Calculated properties

tetragonal TiBaO3, under uniaxial strain of -4.5% in the [001] direction, other dimensions fixed
functional: LDA
directionally averaged hole effective mass (harmonic mean): 1.143 m₀

Cu4AuY (No. 216), +1.5% (001) biaxial strain
functional: GGA-PBE
volume: 15.4 Å³ per atom

TiWO4 (No. 31), +2% (001) biaxial strain, out-of-plane dimension fixed
functional: r²SCAN
density of states within about 0.4 eV of the Fermi energy: 0.428 states/eV per atom
energy relative to the unstrained structure: 13.37 meV/atom
half-trace of the in-plane stress tensor (compression negative): 9.909 GPa

CoMgO2 (No. 31)
functional: GGA-PBE
maximum atom-resolved spin moment: 2.584 Bohr magnetons

MoVSe3S (No. 156), at a pressure of 1 GPa
functional: PBE+D3(BJ)
volume: 18.4 Å³ per atom

PdPt2Fe (No. 123)
functional: GGA-PBEsol
remark: not the ground state
elastic stiffness constant C12: 211.4 GPa
elastic stiffness constant C13: 190.6 GPa
elastic stiffness constant C33: 307.7 GPa
elastic stiffness constant C44: 109.2 GPa
maximum atom-resolved spin moment: 3.205 Bohr magnetons
isotropic Poisson ratio (VRH): 0.335

SnGeSiS6 (Cc), -1% biaxial strain in the (001) plane
functional: r²SCAN
volume: 24.3 Å³ per atom

ordered Mg0.25Cd0.25Zn0.5Te (No. 6)
functional: PET-OMAD-S (machine-learned potential)
bulk elastic modulus: 42 GPa